r2SCAN+rVV10 gives the ligand transfer F* + AlCl(CH3)2 → CH3* + AlFCl(CH3), which hands CH3 to the added Zn atom (originally bonded to 5 F) on ZnF2(110) + 1 ZnF2 unit (cell area 1.65 nm²) (remark: a surface atom is also pulled from its site) a ΔE_ZPE for the reaction, from isolated reactants to isolated products of 0.01 eV. r2SCAN+rVV10 predicts that the reaction ZnEt* → Zn* + Et* (further dissociation; following ZnEt2 → ZnEt* + Et*; the grafted Zn is bonded to one O of the surface) on clean (-111) facet of monoclinic ZrO2 (surface supercell of 1.33 nm²) has a difference in zero-point energy between products and reactants (products minus reactants) of -0.02 eV. r2SCAN+rVV10 gives the etch step (*Br)2(*O)2(*OH)Zn → the surface without it + ZnBr2(g) (ZnBr2 leaving; once the site has reacted with 2 HBr) on bare wz-ZnO(10-10) (cell area 1.34 nm²) a zero-point energy correction to the reaction energy, products separated of -0.02 eV. r2SCAN+rVV10 predicts that the reaction Zn-O + CH3OH → Zn-OCH3 + H-O of one molecule with one Zn-O bond in amorphous InGaZnO4 (at one 2.05 Å bond picked for a low transition state, with the attacked Zn bonded to 4 O, and the leaving O to 2 Ga and 2 Zn at angles of 99°, 113° and 126° to the bond) (remark: a learned potential made the glass; other bonds change too; the molecule falls apart with no barrier) has a ZPE correction to the reaction energy (from the gas-phase molecule and pristine glass) of 0.13 eV. r2SCAN+rVV10 predicts that the etch step *Y + *OH + HF(g) + HF(g) → *Y-F + HF(g) + H2O(g) (HF turning OH into H2O, with a second HF as the proton's relay) on hydroxylated bixbyite Y2O3(111), with 3.1 bridging OH per nm² (cell area 1.94 nm²) has a ΔE_ZPE for the reaction, from isolated reactants to isolated products of 0.02 eV. r2SCAN+rVV10 gives the etch step (*O)SiF3 + CH2F2(g) → *OCH2F + SiF4(g) (CH2F2 breaking the last Si-O back bond; once the site has reacted with 1 HF) on low-quartz SiO2 (0001) surface covered with geminal silanols at 9.7 OH groups per nm² (in-plane cell area of 1.44 nm²) a ZPE(separated products) − ZPE(separated reactants) of 0.02 eV. r2SCAN+rVV10 gives the etch step (*Ge)GeF3 + HF(g) + HF(g) → *GeH + GeF4(g) + HF(g) (HF breaking the last Ge-Ge back bond, with a second HF as the proton's relay; once the site has reacted with 2 HF) on Ge(111) with a monolayer of H (one on each outermost Ge atom) (in-plane cell area of 1.25 nm²) (remark: may include the relief of strain in an etched pit; other bonds change too; the product probably lies well above its usual form) a ZPE(separated products) − ZPE(separated reactants) of -0.03 eV. r2SCAN+rVV10 predicts that the etch step F2(g) → F (on a further Ge and a further Si) + F (on the site's own Si), with the surface's Ge-Si parted (the first reaction of F2 near the Si-Ge dimer bond of (*GeH)(*Si)2SiH) on (2×1)-reconstructed Si0.5Ge0.5(100) surface with each dimer atom terminated by one hydrogen atom (at a site with one Si that starts bonded to H at 1.49, Si at 2.35, Si at 2.36 and Ge at 2.46 Å, 1.22 nm² cell) (remark: one random arrangement of the alloy) has a ZPE correction to ΔE_rxn (product relative to separated reactants) of 0.05 eV. r2SCAN+rVV10 gives the reaction SiH3(NiPr2) → SiH3* + NiPr2* (dissociative adsorption) on bare Si(100) in the buckled-dimer p(2×2) phase (simulation cell of area 1.18 nm²) (remark: the path was followed in a higher electronic state) a ZPVE correction to the reaction energy from separated reactants to the product of -0.01 eV. r2SCAN+rVV10 predicts that the etch step (*N)Si(OH)3 + H2O(g) → *NH + Si(OH)4(g) (H2O breaking the last Si-N back bond, with a neighbouring group of the surface as the proton's relay; once the site has reacted with 2 H2O) on amorphous Si3N4 with 4.3 NH2 and 4.3 NH per nm² (at the Si that starts bonded to O at 1.62, O at 1.64, O at 1.64 and N at 1.75 Å, whose 1.75 Å bond breaks, 1.16 nm² cell) (remark: its edge-sharing tetrahedra may be unusually reactive; one patch of a glass that a learned potential made; one site of one small amorphous model; the surface is metastable, as it has a lower form) has a ZPE(separated products) − ZPE(separated reactants) of 0.01 eV. r2SCAN+rVV10 predicts that the reaction Si2H6(g) → SiH3* + SiH3* (dissociative adsorption; SiH3 goes to the Al adatom and SiH3 to the Al rest atom) at an adatom and the nearest rest atom (bare Al and bare Al) on bare AlN(0001) with a (2×2) Al adatom reconstruction (simulation cell of area 1.00 nm²) (remark: one fragment hasn't reached its own site; other bonds change too; the product isn't quite the equation's) has a ZPVE correction to the reaction energy from separated reactants to the product of 0.03 eV. r2SCAN+rVV10 predicts that the reaction Hf-O + HBr → Hf-Br + H-O of one molecule with one Hf-O bond in amorphous HfSiO4 network (for one representative 2.02 Å Hf–O bond, attacked Hf coordinated by 6 O, leaving O by 3 Hf, at 113° and 147° to the breaking bond) (remark: a learned potential made the glass; other bonds change too; the molecule splits at another bond first; the attacked bond doesn't fully break) has a ZPE correction to the reaction energy (from the gas-phase molecule and pristine glass) of 0.17 eV. r2SCAN+rVV10 gives the reaction Si-O + HCl → Si-Cl + H-O of one molecule with one Si-O bond in amorphous Zn2SiO4 (at one 1.61 Å bond picked as typical, with the attacked Si bonded to 4 O, and the leaving O to 1 Si and 2 Zn at angles of 108° and 143° to the bond) (remark: a learned potential made the glass; other bonds change too; the molecule falls apart with no barrier; the attacked bond doesn't fully break; includes a lasting rearrangement of the glass) a ZPE correction to the reaction energy (from the gas-phase molecule and pristine glass) of 0.15 eV.